Computed values

r2SCAN+rVV10 run on single Ir adatom on Ir(111) with a 3:1 Ir:Ga mixed surface layer (remark: the added element's arrangement is assumed) finished: distance to the nearest Ga atom (at its lowest site) = 2.38 Å, height above the clean surface's outermost atom (at its lowest site) = 1.48 Å, Bader charge (at its lowest site) = -0.27 e, magnitude of its Hirshfeld spin moment (at its lowest site) = 0.46 μB